{"formula": "ZrTa3C4", "sg": "Cmmm", "xc": "r²SCAN", "net magnetic moment μ [Bohr magnetons per atom]": 0.0}
{"formula": "orthorhombic perovskite YScO3", "xc": "PBE0", "net magnetic moment μ [Bohr magnetons per atom]": 0.0}
{"formula": "GeNb2O6", "sg": "C2/c", "xc": "r2SCAN+rVV10", "net magnetic moment μ [Bohr magnetons per atom]": 0.0}
{"formula": "BaAlBO4", "sg": "Cm", "xc": "HSE", "net magnetic moment μ [Bohr magnetons per atom]": 0.0}
{"formula": "BaNb5O8", "sg": "P4/m", "xc": "r²SCAN", "net magnetic moment μ [Bohr magnetons per atom]": 0.0}
{"formula": "B2AsP", "sg": "I-42d", "xc": "r²SCAN", "net magnetic moment μ [Bohr magnetons per atom]": 0.0}
{"formula": "HIO3", "sg": "P212121", "xc": "HSE06+D3", "net magnetic moment μ [Bohr magnetons per atom]": 0.0}
{"formula": "hexagonal YGaO3", "sg": "P63cm", "xc": "HSE", "net magnetic moment μ [Bohr magnetons per atom]": 0.0}
{"formula": "LuPt2Al", "sg": "P63/mmc", "xc": "r²SCAN", "net magnetic moment μ [Bohr magnetons per atom]": 0.0}
{"formula": "NaTl2Pb", "sg": "I4/mmm", "xc": "r²SCAN", "net magnetic moment μ [Bohr magnetons per atom]": 0.0}
{"formula": "Sc4TiS8", "sg": "R-3m", "xc": "r²SCAN", "net magnetic moment μ [Bohr magnetons per atom]": 0.0}
{"formula": "NaCu3TiSe4", "sg": "P-43m", "xc": "HSE", "net magnetic moment μ [Bohr magnetons per atom]": 0.0}
{"formula": "ordered Mg0.25Cd0.75S", "sg": "P-43m", "xc": "r²SCAN", "net magnetic moment μ [Bohr magnetons per atom]": 0.0}
{"formula": "Sr2CuTeO6", "sg": "I4/m", "xc": "r²SCAN", "net magnetic moment μ [Bohr magnetons per atom]": 0.0}
{"formula": "Mg3Cr2O7", "sg": "Cmc21", "xc": "r2SCAN+U", "net magnetic moment μ [Bohr magnetons per atom]": 0.0}
{"formula": "Hg3BeSe4", "sg": "I-42m", "xc": "HSE", "net magnetic moment μ [Bohr magnetons per atom]": 0.0}